DFT results

compound; system; theory; remark; stable charge with the Fermi level at the VBM of Si [e]; stable charge with the Fermi level at the CBM of Si [e]
substitutional B_Si near the interface of SiO2 with an Si(001) substrate; distance from interface 1 into the Si: 0.6 Å; r2SCAN; "one site in one model; shallow levels aren't counted"; 0.00; -1
interstitial H near the interface of Hf0.5Zr0.5O2/SiO2 on Si(001); 2.1 Å into the amorphous SiO2 from interface 2, the first interface of SiO2 with Hf0.5Zr0.5O2, bonded to 1 O at charge +1, bonded to 1 Hf at charge -1; HSE06; "one site in one model; shallow levels aren't counted"; 1; -1
interstitial H near the interface of Si3N4 on Si(111); 0.8 Å into the amorphous Si3N4 from interface 2, bonded to 1 N at charge +1, bonded to 1 Si at charge -1; HSE06; "one site in one model; shallow levels aren't counted; the H stays a proton, with its electrons on the stack's own atoms"; 1; -1
an O vacancy near the interface of HfO2/SiO2 on Si(110); 0.8 Å into the amorphous SiO2 from interface 1, the upper (110) face of Si against SiO2, at a site bonded to 2 Si; HISS; "one site in one model; shallow levels aren't counted"; 1; 0.00
chlorine–oxygen-vacancy complex in the vicinity of the Si(001)–Al2O3 interface; interface 1 (upper Si(001) against Al2O3) + 0.2 Å into a-Al2O3; HSE06; "one site in one model; shallow levels aren't counted"; 1; -1
substitutional Hf_Si near the interface of HfO2 with an Si(001) substrate; 0.4 Angstrom into the amorphous HfO2 layer from interface 2, the lower Si(001) surface facing HfO2, site bonded to 2 O + 2 Si; r2SCAN; "one site in one model; shallow levels aren't counted; includes a wider rearrangement of the stack"; 1; 0.00